When B at the grain boundary of a Σ7 (321)[-111] symmetric tilt bicrystal of bcc Mo (interstitially segregated, 5.38 solute atoms per square nanometre) is calculated with PBEsol + Landauer transport (remark: the same calculation in r2SCAN missed its lab check on pure metals' clean boundaries; the solute changed the boundary's structure; may not be converged), the added area-specific resistance vs. the undoped boundary is 0.083 fΩ m², the areal resistance is 0.822 fΩ m², the mean electron reflectance is 50.3 % and the G/A (Landauer) is 0.6121 ×10¹⁵ S/m².